When LuVO3 (space group Pnma) (at 5 GPa) is calculated with r²SCAN, the magnetic moment is 0.40 μB/atom.

We ran r²SCAN+rVV10 on MoReS4 (space group P-6m2) (at 0.5 GPa) and found that its magnetic moment is 0.14 μB/atom.

We ran r²SCAN on B2CPu (space group R-3m, No. 166) (+3% equibiaxial strain in (10-10)) and found that its magnetic moment is 1.19 μB/atom.

When Cr2Ti3O8 (space group C2/m) is calculated with PBEsol, the magnetic moment is 0.44 μB/atom.

When KTmO2 (space group R-3m) is calculated with r²SCAN, the magnetic moment is 0.50 μB/atom.

When V2ZrS4Te2 (space group P-3m1) (on the lattice of Hf2ZrS4Te2) is calculated with LDA, the magnetic moment is 0.26 μB/atom.

We ran LDA on VSn3SSe7 (space group P3m1) and found that its magnetic moment is 0.10 μB/atom.

When Mn2O6Y (space group P-31m, No. 162) is calculated with TASK, the magnetic moment is 0.56 μB/atom.

We ran r²SCAN on B2Cu3Dy (space group P6/mmm, No. 191) and found that its magnetic moment is 0.88 μB/atom.

When Al2CoHf2Ir2Ni (space group P-4m2, No. 115) is calculated with r²SCAN, the magnetic moment is 0.15 μB/atom.

When O6RuSrTe (space group P312, No. 149) (-1.5% equibiaxial strain in (0001)) is calculated with mTASK, the magnetic moment is 0.22 μB/atom.

When Mn3Fe3PdNi (space group Cmcm) (at 1.5 GPa) is calculated with PBEsol, the magnetic moment is 2.00 μB/atom.

We ran vdW-DF-cx on Co5Ti3 (space group P4/mmm, No. 123) and found that its magnetic moment is 0.61 μB/atom.

We ran LDA on Fe5Ge (space group P-3m1) and found that its magnetic moment is 1.69 μB/atom.

We ran PBEsol on ordered Hf2Fe2CuRhAl0.5In1.5 (space group Fmm2, No. 42) (+1% equibiaxial strain in (001)) (remark: doubtful) and found that its magnetic moment is 0.07 μB/atom.

We ran PBEsol on Ge7MnSeTe7 (space group Cm, No. 8) and found that its magnetic moment is 0.31 μB/atom.